Crystal  Space group  System  Theory  Remark  Result
La14YAl  P4/mmm  neutral lanthanum-site vacancy (V_La) (site 3 of 5), calculated in a cell of 32 atoms  DFT-PBEsol  -  density of states N(E) averaged over approximately E_F ± 0.4 eV 1.500 states/eV per atom
NaLi2AgI4  Aem2  -  PET-MAD-S 1.6 (machine-learned potential)  -  G_VRH 3.12 GPa; Hill Young's modulus E_H 8.80 GPa; Voigt-Reuss-Hill Poisson ratio ν_VRH 0.409; longitudinal wave velocity of the polycrystalline aggregate 2.319 km/s; transverse sound velocity v_t of the polycrystalline aggregate 0.908 km/s; Debye temperature derived from elastic moduli 93.01 K
AgHg2AlS4  I-42m  (100) surface, 8.6 Å thick layer  r²SCAN+SOC  doubtful: it includes the strain energy of another functional's geometry  specific surface energy 0.39 J/m^2
TaNbN  Cm  S substituting for N (site 2 of 2), 16.7% S  DFT (LDA)  -  density of states N(E) averaged over approximately E_F ± 0.4 eV 0.506 states/eV per atom
Ni2CuAl  I-4m2  Co substituting for Ni (site 1 of 2), 1 in 16  AM05  doubtful: it includes the strain energy of another functional's geometry  substitutional energy 0.48 eV
Au4In3SnSb4  Cm  neutral Sn-on-Sb antisite (site 2 of 4), 36-atom cell, from the pure elements  DFT-PBEsol  -  energy of formation -0.38 eV
Ti2MoPd  Fm-3m  (110) surface, 6.6 Å thick layer  DFT (r2SCAN)  -  vacuum work function 4.47 eV
Hf4SnS3Se7  P3m1  niobium dopant on a hafnium site (Nb_Hf) (site 2 of 4), sublattice concentration 1/12  HSE06+D3(BJ)  -  theoretical energy separation between the highest filled and lowest empty states 0.308 eV; total spin magnetic moment of the cell 1 Bohr magnetons; highest spin moment of any atom 0.717 Bohr magnetons
CmCl3  P63/m  (0001) surface, 6.2 Å thick layer  hybrid DFT (HSE06)  -  E_vac − E_VBM 7.57 eV
PuCo2  Fd-3m  ruthenium dopant on a cobalt site (Ru_Co), doped with 25% ruthenium  DFT-PBEsol  doubtful  cell length a 7.049 angstrom; doped-site bond distance d_avg, averaged over the 6 nearest neighbours 2.525 angstrom; volumetric strain based on volume per atom 5.576 %
BeCu2I4  I-42m  (101) surface, 15.8 Å thick layer  DFT (r2SCAN)  -  electron affinity 2.44 eV
BaCaPtAl  R3m  potassium dopant on a barium site (K_Ba), sublattice concentration 1/7  DFT (r2SCAN)  -  substitutional energy 0.60 eV